{"formula": "BCuS2", "sg": "I-42d, #122", "case": "carriers: electrons", "xc": "PBEsol, with HSE06's band energies", "electron mobility μ_e along the most favorable axis, from full electron–phonon matrix elements [cm²/Vs]": 860, "in-plane (basal) mobility of electrons in a uniaxial crystal [cm²/Vs]": 860, "c-axis electron mobility (tetragonal, trigonal or hexagonal) [cm²/Vs]": 590, "electron mobility weighted by the density-of-states effective mass to the power 3/2 [cm²/Vs]": 200, "τ_m (electrons) [fs]": 180, "absolute value of the Seebeck coefficient S at n = 10¹⁸ cm⁻³ (n-type, same model) [μV/K]": 340}
{"formula": "O2Pd", "sg": "P-3m1, #164", "case": "carriers: electrons", "xc": "PBEsol, with HSE06's band energies", "electron mobility μ_e along the most favorable axis, from full electron–phonon matrix elements [cm²/Vs]": 110, "in-plane (basal) mobility of electrons in a uniaxial crystal [cm²/Vs]": 110, "c-axis electron mobility (tetragonal, trigonal or hexagonal) [cm²/Vs]": 84, "electron mobility weighted by the density-of-states effective mass to the power 3/2 [cm²/Vs]": 580, "τ_m (electrons) [fs]": 53, "absolute value of the Seebeck coefficient S at n = 10¹⁸ cm⁻³ (n-type, same model) [μV/K]": 570}
{"formula": "Ga3InO6", "sg": "R3, #146", "case": "carriers: electrons", "xc": "PBEsol, with HSE06's band energies", "electron mobility μ_e along the most favorable axis, from full electron–phonon matrix elements [cm²/Vs]": 400, "in-plane (basal) mobility of electrons in a uniaxial crystal [cm²/Vs]": 400, "c-axis electron mobility (tetragonal, trigonal or hexagonal) [cm²/Vs]": 360, "electron mobility weighted by the density-of-states effective mass to the power 3/2 [cm²/Vs]": 45, "τ_m (electrons) [fs]": 54, "absolute value of the Seebeck coefficient S at n = 10¹⁸ cm⁻³ (n-type, same model) [μV/K]": 260}
{"formula": "BSe", "sg": "P-3m1, #164", "case": "carriers: electrons", "xc": "PBEsol, with HSE06's band energies", "electron mobility μ_e along the most favorable axis, from full electron–phonon matrix elements [cm²/Vs]": 500, "in-plane electron mobility (ab plane) [cm²/Vs]": 500, "c-axis electron mobility (tetragonal, trigonal or hexagonal) [cm²/Vs]": 420, "electron mobility weighted by the density-of-states effective mass to the power 3/2 [cm²/Vs]": 870, "τ_m (electrons) [fs]": 97, "absolute value of the Seebeck coefficient S at n = 10¹⁸ cm⁻³ (n-type, same model) [μV/K]": 470}
{"formula": "In3AlO6", "sg": "R-3", "case": "carriers: electrons", "xc": "PBEsol, with HSE06's band energies", "electron mobility μ_e along the most favorable axis, from full electron–phonon matrix elements [cm²/Vs]": 410, "in-plane (basal) mobility of electrons in a uniaxial crystal [cm²/Vs]": 400, "c-axis electron mobility (tetragonal, trigonal or hexagonal) [cm²/Vs]": 370, "electron mobility weighted by the density-of-states effective mass to the power 3/2 [cm²/Vs]": 52, "τ_m (electrons) [fs]": 60, "absolute value of the Seebeck coefficient S at n = 10¹⁸ cm⁻³ (n-type, same model) [μV/K]": 270}
{"formula": "Al2As4SnZn", "sg": "I-42m, #121", "case": "carriers: electrons", "xc": "PBEsol, with HSE06's band energies", "electron mobility μ_e along the most favorable axis, from full electron–phonon matrix elements [cm²/Vs]": 1600, "in-plane (basal) mobility of electrons in a uniaxial crystal [cm²/Vs]": 1600, "c-axis electron mobility (tetragonal, trigonal or hexagonal) [cm²/Vs]": 1100, "electron mobility weighted by the density-of-states effective mass to the power 3/2 [cm²/Vs]": 240, "τ_m (electrons) [fs]": 150, "absolute value of the Seebeck coefficient S at n = 10¹⁸ cm⁻³ (n-type, same model) [μV/K]": 310}
{"formula": "Al3As3CdSe", "sg": "R3m, #160", "case": "carriers: electrons", "xc": "PBEsol, with HSE06's band energies", "electron mobility μ_e along the most favorable axis, from full electron–phonon matrix elements [cm²/Vs]": 790, "in-plane (basal) mobility of electrons in a uniaxial crystal [cm²/Vs]": 790, "c-axis electron mobility (tetragonal, trigonal or hexagonal) [cm²/Vs]": 520, "electron mobility weighted by the density-of-states effective mass to the power 3/2 [cm²/Vs]": 85, "τ_m (electrons) [fs]": 100, "absolute value of the Seebeck coefficient S at n = 10¹⁸ cm⁻³ (n-type, same model) [μV/K]": 270}
{"formula": "AlCuTe2", "sg": "P-4m2, #115", "case": "carriers: electrons", "xc": "PBEsol, with HSE06's band energies", "electron mobility μ_e along the most favorable axis, from full electron–phonon matrix elements [cm²/Vs]": 870, "in-plane (basal) mobility of electrons in a uniaxial crystal [cm²/Vs]": 840, "c-axis electron mobility (tetragonal, trigonal or hexagonal) [cm²/Vs]": 870, "electron mobility weighted by the density-of-states effective mass to the power 3/2 [cm²/Vs]": 250, "τ_m (electrons) [fs]": 120, "absolute value of the Seebeck coefficient S at n = 10¹⁸ cm⁻³ (n-type, same model) [μV/K]": 350}
{"formula": "SiSn", "sg": "F-43m, #216", "case": "carriers: both", "xc": "PBEsol, with HSE06's band energies", "electron mobility μ_e along the most favorable axis, from full electron–phonon matrix elements [cm²/Vs]": 820, "electron mobility weighted by the density-of-states effective mass to the power 3/2 [cm²/Vs]": 950, "τ_m (electrons) [fs]": 97, "absolute value of the Seebeck coefficient S at n = 10¹⁸ cm⁻³ (n-type, same model) [μV/K]": 440, "acoustic phonon contribution to electron resistivity (to the nearest 5%) [%]": 75, "conduction-band density-of-states mass from the HSE06 band structure [m_0]": 1.10}
{"formula": "α-SnS", "sg": "Pnma", "case": "carriers: electrons", "xc": "PBEsol, with HSE06's band energies", "electron mobility μ_e along the most favorable axis, from full electron–phonon matrix elements [cm²/Vs]": 210, "electron mobility weighted by the density-of-states effective mass to the power 3/2 [cm²/Vs]": 50, "τ_m (electrons) [fs]": 27, "absolute value of the Seebeck coefficient S at n = 10¹⁸ cm⁻³ (n-type, same model) [μV/K]": 360, "conduction-band density-of-states mass from the HSE06 band structure [m_0]": 0.45}
{"formula": "BiO3Tb", "sg": "R-3, #148", "case": "carriers: electrons", "xc": "PBEsol, with HSE06's band energies", "electron mobility μ_e along the most favorable axis, from full electron–phonon matrix elements [cm²/Vs]": 71, "in-plane (basal) mobility of electrons in a uniaxial crystal [cm²/Vs]": 27, "μ_n (∥ c) [cm²/Vs]": 71, "electron mobility weighted by the density-of-states effective mass to the power 3/2 [cm²/Vs]": 29, "τ_m (electrons) [fs]": 16, "absolute value of the Seebeck coefficient S at n = 10¹⁸ cm⁻³ (n-type, same model) [μV/K]": 410}
{"formula": "HoLiSe2", "sg": "R-3m, #166", "case": "carriers: electrons", "xc": "PBEsol, with HSE06's band energies", "electron mobility μ_e along the most favorable axis, from full electron–phonon matrix elements [cm²/Vs]": 83, "in-plane (basal) mobility of electrons in a uniaxial crystal [cm²/Vs]": 83, "μ_n (∥ c) [cm²/Vs]": 66, "electron mobility weighted by the density-of-states effective mass to the power 3/2 [cm²/Vs]": 84, "τ_m (electrons) [fs]": 18, "absolute value of the Seebeck coefficient S at n = 10¹⁸ cm⁻³ (n-type, same model) [μV/K]": 460}
{"formula": "BiLuO3", "sg": "R-3, #148", "case": "carriers: electrons", "xc": "PBEsol, with HSE06's band energies", "electron mobility μ_e along the most favorable axis, from full electron–phonon matrix elements [cm²/Vs]": 49, "in-plane (basal) mobility of electrons in a uniaxial crystal [cm²/Vs]": 16, "μ_n (∥ c) [cm²/Vs]": 49, "electron mobility weighted by the density-of-states effective mass to the power 3/2 [cm²/Vs]": 29, "τ_m (electrons) [fs]": 13, "absolute value of the Seebeck coefficient S at n = 10¹⁸ cm⁻³ (n-type, same model) [μV/K]": 440}
{"formula": "α-PbO2-type GeO2", "case": "carriers: electrons", "xc": "PBEsol, with HSE06's band energies", "electron mobility μ_e along the most favorable axis, from full electron–phonon matrix elements [cm²/Vs]": 580, "electron mobility weighted by the density-of-states effective mass to the power 3/2 [cm²/Vs]": 69, "τ_m (electrons) [fs]": 79, "absolute value of the Seebeck coefficient S at n = 10¹⁸ cm⁻³ (n-type, same model) [μV/K]": 270, "acoustic phonon contribution to electron resistivity (to the nearest 5%) [%]": 5, "conduction-band density-of-states mass from the HSE06 band structure [m_0]": 0.25}
{"formula": "Ba2SSn4Te5", "sg": "P-3m1, #164", "case": "carriers: both", "xc": "PBEsol, with HSE06's band energies", "electron mobility μ_e along the most favorable axis, from full electron–phonon matrix elements [cm²/Vs]": 320, "in-plane (basal) mobility of electrons in a uniaxial crystal [cm²/Vs]": 320, "c-axis electron mobility (tetragonal, trigonal or hexagonal) [cm²/Vs]": 6, "electron mobility weighted by the density-of-states effective mass to the power 3/2 [cm²/Vs]": 33, "τ_m (electrons) [fs]": 25, "absolute value of the Seebeck coefficient S at n = 10¹⁸ cm⁻³ (n-type, same model) [μV/K]": 320}
{"formula": "ScSe2Tl", "sg": "R-3m, #166", "case": "carriers: electrons", "xc": "PBEsol, with HSE06's band energies", "electron mobility μ_e along the most favorable axis, from full electron–phonon matrix elements [cm²/Vs]": 26, "in-plane (basal) mobility of electrons in a uniaxial crystal [cm²/Vs]": 21, "c-axis electron mobility (tetragonal, trigonal or hexagonal) [cm²/Vs]": 26, "electron weighted mobility μ_w [cm²/Vs]": 60, "τ_m (electrons) [fs]": 11, "absolute value of the Seebeck coefficient S at n = 10¹⁸ cm⁻³ (n-type, same model) [μV/K]": 540}